First-principles data

hybrid DFT (HSE06) predicts that FrRbSe2S2 in C2/m, monoclinic (remark: doubtful: it includes the strain energy of another functional's geometry) has an excess enthalpy over a mechanical mixture of C2/m FrRbSe4 and C2/m FrRbS4 of 25.01 meV atom⁻¹.